Calculations on a (100)-oriented surface of tetragonal titanium orthosilicate in P4̄2₁m (8.7 Å film) with r2SCAN+D3(BJ)-ATM yield an electron affinity χ of 5.47 eV.
With PBEsol, we obtain for a sheet of BiIn2SbTe6 (remark: doubtful) an electron affinity χ of 4.72 eV.
With r²SCAN, we obtain for a (112̄0)-oriented surface of trigonal barium vanadium ruthenium oxide BaVRuO₆ in P312 (5.1 Å film) (remark: not the ground state) an electron affinity χ of 4.64 eV.
Calculations on a (010)-oriented surface of monoclinic Mg₂Zn₂Se₃Te in Cm (10.4 Å film) with PBEsol yield an electron affinity χ of 3.66 eV.
Calculations on a (110)-oriented surface of cubic francium thallium rhodium fluoride Fr₂TlRhF₆ in Fm3̄m (6.5 Å film) with PBEsol yield an electron affinity χ of 2.73 eV.
With HSE06, we obtain for a (001)-oriented surface of monoclinic MnSe₂O₅ in C2/c (7.6 Å film) an electron affinity χ of 2.47 eV.
Calculations on the (110) surface of FeBi2F8 in C2/m (11.5 Å film) with r²SCAN yield an electron affinity χ of 2.79 eV.
Calculations on the (11-20) surface of BeHgS2 in R3m (5.6 Å film) with HSE12 yield an electron affinity χ of 3.63 eV.
With mBEEF, we obtain for the (010) surface of Y2SSe2 in Immm (11.2 Å film) an electron affinity χ of 3.94 eV.
Calculations on a (110)-oriented surface of monoclinic AgGaOS in P2₁/c (9.2 Å film) with revTPSS yield an electron affinity χ of 4.15 eV.
Calculations on a (100)-oriented surface of orthorhombic yttrium copper sulfide YCuS₂ in Pnma (13.3 Å film) with PBEsol yield an electron affinity χ of 3.83 eV.
With r2SCAN+rVV10, we obtain for a (112̄0)-oriented surface of rhombohedral barium hexafluoronickelate(IV) in R3̄m (7.3 Å film) an electron affinity χ of 6.89 eV.